DFT results

Crystal	Space group	Functional	Result
GeO8Si2Zr	No. 156	r2SCAN meta-GGA	ρ_calc 2.328 g/cc; mean nearest-neighbor separation 1.673 Å; cell length a 5.469 Å; unit cell dimension c 9.582 Å; average Zr-site bond length (4 nearest neighbors) 1.917 Å
InO3Sc	No. 155	MACE-MPA-0 (machine-learned potential)	compression modulus 160 GPa